- Pt5Pd [P2/m]: LDA near-Fermi-level density of states (DOS, window half-width ≈ 0.4 eV) 1.128 states/eV per atom
- tetragonal TiPd4 [I4/m], (001) surface, 7.7 Å film: GGA-PBEsol calculated Eg 0.00 eV
- tetragonal ZrTi2AgN [P4/mmm], Hf_{Zr}, 25% Hf: r²SCAN near-Fermi-level density of states (DOS, window half-width ≈ 0.4 eV) 0.726 states/eV per atom
- Li2PdBr6 [P-31m], sheet, 4 layers: vdW-DF2 energy of cleavage 0.21 J m⁻²